[rev-vdW-DF2] antiperovskite copper palladium nitride, carbon incorporated on the nitrogen sublattice, on 1 of 8 sublattice sites (remark: doubtful: it includes the strain energy of another functional's geometry): substitutional energy = 0.76 eV
[optPBE-vdW] cubic TiMnRuAl (F4̄3m, No. 216), molybdenum incorporated on the manganese sublattice, on 1 of 8 sublattice sites (remark: doubtful: it includes the strain energy of another functional's geometry): substitutional energy = 0.99 eV
[optB88-vdW] In4GaP4Sb (Cm), O substituting for P (site 2 of 4), 1 in 12 (remark: doubtful: it includes the strain energy of another functional's geometry): substitutional energy = -1.27 eV
[HSE06] orthorhombic Ba₂CuGa₇ (C222, No. 21), aluminum incorporated on the gallium sublattice (site 1 of 5), on 1 of 21 sublattice sites: substitutional energy = 0.13 eV
[SevenNet-0 (machine-learned potential)] rhombohedral TiTa₃O₆ (R3̄, No. 148), chlorine incorporated on the oxygen sublattice (4-fold site), on 1 of 24 sublattice sites: substitutional energy = 3.30 eV
[HSE06] triclinic Hf₅In₂ (P1̄, No. 2), zinc incorporated on the indium sublattice, on 1 of 8 sublattice sites (remark: doubtful: it includes the strain energy of another functional's geometry): substitutional energy = 0.45 eV
[r²SCAN] tetragonal Rb₂MgCdF₆ (P4/mmm, No. 123), chlorine incorporated on the fluorine sublattice (next to 2 Cd), on 1 of 18 sublattice sites: substitutional energy = 2.59 eV
[vdW-DF-C09] alpha-strontium metasilicate (C2/c, No. 15), indium incorporated on the strontium sublattice (site 2 of 2), on 1 of 6 sublattice sites (remark: doubtful: it includes the strain energy of another functional's geometry): substitutional energy = 6.19 eV
[vdW-DF3-opt2] orthorhombic titanium aluminide (TiAl) (Pmma, No. 51), molybdenum incorporated on the titanium sublattice (next to 6 Al and 6 Ti), on 1 of 16 sublattice sites (remark: doubtful: it includes the strain energy of another functional's geometry): substitutional energy = 0.06 eV
[GGA-PBEsol] rhombohedral CaC₆ (R3̄m, No. 166), lanthanum incorporated on the calcium sublattice, on 1 of 8 sublattice sites (remark: doubtful): substitutional energy = -0.40 eV
[OFR2] Sb2Se2Te (R-3m), Ag substituting for Sb, 1 in 14 (remark: doubtful: it includes the strain energy of another functional's geometry): substitutional energy = 0.67 eV
[rev-vdW-DF2] Ba3InSe4Br (Fmmm), I substituting for Br, 1 in 4 (remark: doubtful: it includes the strain energy of another functional's geometry): substitutional energy = 0.76 eV
[vdW-DF2] ZrMo2O8 (C2/m), W substituting for Mo, 1 in 8 (remark: doubtful: it includes the strain energy of another functional's geometry): substitutional energy = -1.17 eV
[OFR2] Hf2Si (I4/mcm), Ta substituting for Hf, 1 in 16 (remark: doubtful: it includes the strain energy of another functional's geometry): substitutional energy = 0.25 eV
[BEEF-vdW] rock-salt cadmium selenide, strontium incorporated on the cadmium sublattice, on 1 of 16 sublattice sites: substitutional energy = -3.13 eV
[HSE06] A15 Ta3Au (Pm-3n), V substituting for Au, 1 in 8: substitutional energy = -1.29 eV